Q: What does scalar-relativistic r2SCAN give for a neutral Be atom interacting with a neutral Cs atom in vacuum (lowest-energy spin-unrestricted solution found)?
A: The ⟨S²⟩ at 2.6 Å is 0.77, the ⟨S²⟩ at 2.8 Å is 0.77, the ⟨S²⟩ at 3 Å is 0.76 and the ⟨S²⟩ at 3.25 Å is 0.77.